Crystal, Space group, System, Theory, Result, experiment
hafnium germanate (HfGeO4), Cmmm, "(100) facet, thickness t = 9.8 Å", PBEsol, surface energy 1.09 J/m2, -
α-gallium(III) arsenate, -, -, r2SCAN, formation energy -1.67 eV/atom, "formation enthalpy = -240.6 kcal/mol, or -1.739 eV/atom (298 K)"